compound  space group  case  method  remark  result
PrAgAl3  I4mm  -0.75% biaxial strain in the (100) plane  PBEsol+U  -  D(E) averaged from about 0.2 eV below to about 0.2 eV above E$_F$ 0.247 states/eV per atom; spin polarization near E$_F$ -4.11 %; maximum atom-resolved spin moment 1.926 μB
CoMn  P3m1  (10$\bar{1}$0) biaxial strain, ε$_∥$ = +2.4%, ε$_⊥$ = 0  DFT (PBEsol)  -  D(E) averaged from about 0.2 eV below to about 0.2 eV above E$_F$ 1.365 states/eV per atom; avg. Fermi velocity v$_F$ 2.482 10⁵ m/s; spin polarization near E$_F$ -8.85 %; maximum atom-resolved spin moment 1.418 μB; ΔE vs. the undeformed cell 19.03 meV atom⁻¹; average in-plane normal stress (+ tensile, − compressive) 11.81 GPa
Ti2WAl2  C2/m  +1.2% biaxial strain in the (001) plane  hybrid DFT (HSE06)  -  D(E) averaged from about 0.2 eV below to about 0.2 eV above E$_F$ 0.370 states/eV per atom; ΔE vs. the undeformed cell 4.388 meV atom⁻¹; average in-plane normal stress (+ tensile, − compressive) 3.644 GPa
Ta$_3$Cr$_2$  I4/mmm  -  hybrid DFT (HSE06)  -  D(E) averaged from about 0.2 eV below to about 0.2 eV above E$_F$ 0.832 states/eV per atom
AlAs2GaN4  I-4  on the lattice of AlIn2GaN4  TASK  -  D(E) averaged from about 0.2 eV below to about 0.2 eV above E$_F$ 0.165 states/eV per atom
GeBi$_2$Se$_4$  R$\bar{3}$m  ε$_{biax}$ = +1.6% in the (0001) plane  DFT (LDA)  -  D(E) averaged from about 0.2 eV below to about 0.2 eV above E$_F$ 0.419 states/eV per atom
Ti$_6$InGaN$_2$  P4/mmm  -  DFT (PBEsol)  doubtful: the average over energy may be far from the value at the Fermi level itself, and can even change the other way  D(E) averaged from about 0.2 eV below to about 0.2 eV above E$_F$ 0.964 states/eV per atom
Al$_2$SnN  P6$_3$/mmc  -  hybrid DFT (HSE06)  -  D(E) averaged from about 0.2 eV below to about 0.2 eV above E$_F$ 0.282 states/eV per atom
Ta$_8$Ru  I4/mmm  ε$_{biax}$ = +1.5% in the (100) plane  DFT (PBEsol)  -  D(E) averaged from about 0.2 eV below to about 0.2 eV above E$_F$ 0.992 states/eV per atom; ΔE vs. the undeformed cell 7.094 meV atom⁻¹; average in-plane normal stress (+ tensile, − compressive) 4.379 GPa
Y$_3$CoZn$_2$  P4/mmm  at 1 GPa  WC  doubtful: the average over energy may be far from the value at the Fermi level itself, and can even change the other way  D(E) averaged from about 0.2 eV below to about 0.2 eV above E$_F$ 0.763 states/eV per atom
Lu$_5$CSe$_4$  I4  fixed La$_5$CSe$_4$ cell  r2SCAN+SOC  -  D(E) averaged from about 0.2 eV below to about 0.2 eV above E$_F$ 0.621 states/eV per atom
Fe8Pt  I4/mmm  no spin  DFT (PBEsol)  -  D(E) averaged from about 0.2 eV below to about 0.2 eV above E$_F$ 1.604 states/eV per atom; ΔE relative to the FM-initialized calculation 76.12 meV per Fe atom